WC run on Sr2Cu2Cr2TeS5 (Pm, No. 6) finished: maximum atom-resolved spin moment = 3.180 Bohr magnetons
PBEsol+SOC run on H4CoO2Br2 (C2/m) finished: maximum atom-resolved spin moment = 2.480 Bohr magnetons, maximum magnitude of the site-projected orbital moment = 0.197 Bohr magnetons
HSEsol run on UCoGa5 (P4/mmm, No. 123) finished: maximum atom-resolved spin moment = 2.166 Bohr magnetons
DFT-r2SCAN run on CaCrBr6 (R-3, No. 148) (remark: doubtful: two programs disagree under PBEsol) finished: maximum atom-resolved spin moment = 2.819 Bohr magnetons
DFT-PBEsol run on chromium diarsenide (CrAs2) (Pnn2, No. 34), at 10 GPa finished: maximum atom-resolved spin moment = 1.835 Bohr magnetons
DFT (LDA) run on Fe2Pt (C2/m, No. 12) finished: maximum atom-resolved spin moment = 2.596 Bohr magnetons
DFT-PBEsol run on KMnBiCl6 (P312, No. 149), spins ferromagnetic finished: maximum atom-resolved spin moment = 4.407 Bohr magnetons
HSEsol run on Ag2CoSnS4 (I-4), +1% biaxial strain in the (001) plane finished: maximum atom-resolved spin moment = 2.510 Bohr magnetons
HSE06+D3(BJ) run on C12H12Cl4CuN2 (P-1, No. 2) finished: maximum atom-resolved spin moment = 0.624 Bohr magnetons
TASK run on TlAgMnSnI6 (R3, No. 146) finished: maximum atom-resolved spin moment = 4.535 Bohr magnetons
DFT (LDA) run on CsCrTe2 (R3m, No. 160), +1% biaxial strain in the (0001) plane finished: maximum atom-resolved spin moment = 3.032 Bohr magnetons
DFT-HSE06 run on TiMnPtIn (F-43m) (remark: doubtful) finished: maximum atom-resolved spin moment = 4.080 Bohr magnetons
WC run on Cs2KMoF6 (Fm-3m) finished: maximum atom-resolved spin moment = 2.435 Bohr magnetons
BEEF-vdW run on Rb2MnH4 (I4/mmm), on the lattice of Rb2MgH4 finished: maximum atom-resolved spin moment = 4.395 Bohr magnetons
HLE17 run on NaGdO2 (R-3m, No. 166) finished: maximum atom-resolved spin moment = 6.637 Bohr magnetons
mTASK run on Sr3HfTiMnO9 (P3m1, No. 156) finished: maximum atom-resolved spin moment = 3.107 Bohr magnetons